{"formula": "VW4Cr5", "sg": "P4/mmm, tetragonal", "xc": "r2SCAN meta-GGA", "ε′(633 nm)": 4.6, "imaginary relative permittivity (2nk) at 633 nm": 35}
{"formula": "TiPd4Cu5", "sg": "P-1, triclinic", "xc": "r2SCAN meta-GGA", "ε′(633 nm)": -5.0, "imaginary relative permittivity (2nk) at 633 nm": 36}
{"formula": "Sr3Pd2Pt7", "sg": "R-3m", "xc": "r2SCAN meta-GGA", "ε′(633 nm)": -9.3, "imaginary relative permittivity (2nk) at 633 nm": 23}
{"formula": "ordered Ta2Ge0.5Si0.5", "sg": "P4/mcc, tetragonal", "xc": "r2SCAN meta-GGA", "ε′(633 nm)": 7.0, "imaginary relative permittivity (2nk) at 633 nm": 21}
{"formula": "Th2AuSi3", "sg": "P-6m2, hexagonal", "xc": "r2SCAN meta-GGA", "ε′(633 nm)": 0.77, "imaginary relative permittivity (2nk) at 633 nm": 23}
{"formula": "La2Ag3", "sg": "I4/mmm, tetragonal", "xc": "r2SCAN meta-GGA", "ε′(633 nm)": -5.1, "imaginary relative permittivity (2nk) at 633 nm": 17}
{"formula": "NaTeBr4", "sg": "Cccm", "xc": "r2SCAN+rVV10", "ε′(633 nm)": 0.58, "imaginary relative permittivity (2nk) at 633 nm": 1.6}
{"formula": "Ru5Al6", "sg": "Immm, orthorhombic", "xc": "r2SCAN meta-GGA", "ε′(633 nm)": -3.7, "imaginary relative permittivity (2nk) at 633 nm": 18}
{"formula": "Y5Pt2As", "sg": "I4/mcm, tetragonal", "xc": "r2SCAN meta-GGA", "ε′(633 nm)": -2.1, "imaginary relative permittivity (2nk) at 633 nm": 13}
{"formula": "ordered Mg0.5Zn0.5Pd2", "sg": "C2/m, monoclinic", "xc": "r2SCAN meta-GGA", "ε′(633 nm)": -7.3, "imaginary relative permittivity (2nk) at 633 nm": 14}
{"formula": "CaPt3", "sg": "R-3m, rhombohedral", "xc": "r2SCAN meta-GGA", "ε′(633 nm)": -10, "imaginary relative permittivity (2nk) at 633 nm": 23}
{"formula": "NdTe2", "sg": "P4/nmm, tetragonal", "xc": "r2SCAN+rVV10", "ε′(633 nm)": 5.5, "imaginary relative permittivity (2nk) at 633 nm": 3.9}